DFT results

At the PBE level, L12 Pd₃Sn (Pm-3m, cubic) (remark: doubtful: differences from other cells or methods may come from unequal k-meshes, smearings or other settings) shows a shear modulus (Hill average) of 50.50 GPa, a Young's modulus (Hill average) of 135.8 GPa, an elastic constant C11 of 193.3 GPa, an elastic constant C12 of 120.9 GPa, an elastic constant C44 of 63.17 GPa and a Poisson's ratio (Hill average) of 0.344. According to PBEsol, GaAl₂P₃ (C222, orthorhombic) has a volume of 20.4 Å³/atom. According to LDA, GaAlO3 (R32) (+1.5% biaxial strain in the (0001) plane, other dimensions held) has an energy relative to the unstrained cell of 8.073 meV/atom and a mean in-plane stress, positive in tension of 9.230 GPa. At the r2SCAN level, CuMnSb (I-4m2) (+2% biaxial strain in the (100) plane) shows a net magnetic moment of 0.00 μB/atom. At the Stillinger-Weber (force field) level, ordered CdTe₀.₅S₀.₅ (P-4m2, tetragonal) shows a lowest optical phonon at the zone centre (negative if imaginary) of 101.2 cm⁻¹. At the PBEsol level, a sheet of VSn2S6 (+1% biaxial strain in its plane) shows a spin polarisation near the Fermi level of 90.16 %, a largest spin moment on one atom of 0.929 μB, an energy relative to the unstrained cell of 1.590 meV/atom and a mean in-plane stress, positive in tension of 0.828 N/m. According to PBE+D3(BJ), InAs ((110) biaxial strain, ε = +3%) has a lowest optical phonon at the zone centre (negative if imaginary) of 193.5 cm⁻¹. According to PBE, Hf₂ZrSiO₈ (Cm, monoclinic) (remark: doubtful) has a hole mass (harmonic mean over directions) of 3.443 m_e.